Calculated properties

We ran HSE on tetragonal MoAu₆Al in P4/mmm, tetragonal (remark: not the ground state) and found that its net moment is 0.45 μB per atom.
When tetragonal Fe₂CoPtNi₂ in P4mm, tetragonal (-1.6% equibiaxial strain in (110)) is calculated with r²SCAN, the net moment is 1.60 μB per atom.
We ran r²SCAN on ErPtBi in F-43m (+1% biaxial strain in the (001) plane) and found that its net moment is 0.97 μB per atom.
When CoNi3Pd2 in P2/m is calculated with HISS (remark: doubtful: the cell isn't fully relaxed), the net moment is 1.01 μB per atom.
When tetragonal VPd₂Cu in I4/mmm, tetragonal is calculated with HSE, the net moment is 0.00 μB per atom.
When Ca2MnNi2 in C2/m is calculated with GGA-PBEsol, the net moment is 0.00 μB per atom.
We ran OFR2 on tetragonal Ni₂AuAg₃ in P4/mmm, tetragonal and found that its net moment is 0.08 μB per atom.
We ran HSE on tetragonal GdCuMnGe₂ in I4̄m2, tetragonal and found that its net moment is 2.23 μB per atom.
We ran HSE on orthorhombic iron monoaluminide (FeAl) in Imma, orthorhombic (remark: doubtful: it relaxed to a cell whose proportions differ from the given one's by over 8%) and found that its net moment is 1.26 μB per atom.
We ran GGA-PBEsol on orthorhombic CsCoS₂ in Immm, orthorhombic and found that its net moment is 0.14 μB per atom.
We ran GGA-PBEsol on L12 trinickel aluminide and found that its net moment is 0.17 μB per atom. Experiment gives it a saturation moment per atom of 0.0575 μB (L12).
When NbNiCo4 in F-43m (on the lattice of NbRhCo4) is calculated with DFT-LDA, the net moment is 0.61 μB per atom.
We ran MS-B86bl on tetragonal Mn₂AuGe in P4/mmm, tetragonal and found that its net moment is 2.04 μB per atom.
When orthorhombic Sc₂Co₃PtAg₂ in Fmmm, orthorhombic is calculated with DFT-LDA, the net moment is 0.31 μB per atom.
We ran GGA-PBEsol on γ′-TiCo₃ (-1.2% equibiaxial strain in (111)) and found that its net moment is 0.11 μB per atom.
When orthorhombic TaMnIrNi in Pmmm, orthorhombic (at the lattice parameters of VMnIrNi) is calculated with DFT-LDA, the net moment is 0.34 μB per atom.
When cubic CmCo₂ in Fd3̄m, cubic (using the crystal lattice of CmPt2) is calculated with DFT-LDA, the net moment is 3.00 μB per atom.
When cubic Ni₃Ag in Pm3̄m, cubic is calculated with WC, the net moment is 0.38 μB per atom.
When tetragonal LuCoC in P4₂/mmc, tetragonal is calculated with GGA-PBEsol, the net moment is 0.13 μB per atom.
We ran optB86b-vdW on Sc2Mn2Ni3Rh in Fmmm and found that its net moment is 1.05 μB per atom.
When triclinic ordered OsAl₀.₅In₀.₅O₄ in P1̄, triclinic is calculated with optPBE-vdW, the net moment is 0.13 μB per atom.
When orthorhombic MnCu₂SiS₄ in Pmn2₁, orthorhombic is calculated with HLE17, the net moment is 0.62 μB per atom.
When orthorhombic IrPdO₄ in Cmmm, orthorhombic is calculated with HSE, the net moment is 0.23 μB per atom.
We ran GGA-PBEsol on orthorhombic VNi₂ in Cmcm, orthorhombic and found that its net moment is 0.16 μB per atom.
We ran PBEsol+U on VPbO2 in R-3m and found that its net moment is 0.47 μB per atom.
We ran GGA-PBEsol on rhombohedral CdRuF₆ in R3̄, rhombohedral and found that its net moment is 0.25 μB per atom.
When monoclinic NiC₂N₂SeS in Cm, monoclinic (+3% [010] uniaxial strain, lateral dimensions fixed) is calculated with HSE, the net moment is 0.29 μB per atom.
We ran DFT-LDA on cubic CeAu₂Al in Fm3̄m, cubic (at the lattice parameters of CeAu₂In) and found that its net moment is 0.12 μB per atom.
We ran DFT-LDA on ZrMoS2Te2 in P-6m2 and found that its net moment is 0.00 μB per atom.
When tetragonal YMnRuSi₂ in I4̄m2, tetragonal is calculated with DFT-LDA, the net moment is 0.52 μB per atom.
When orthorhombic Ca₂MnO₃ in Immm, orthorhombic (at the lattice parameters of Ca₂CuO₃) is calculated with GGA-PBEsol, the net moment is 0.53 μB per atom.
We ran r²SCAN on tetragonal Ta₂CrFe in P4/mmm, tetragonal and found that its net moment is 0.24 μB per atom.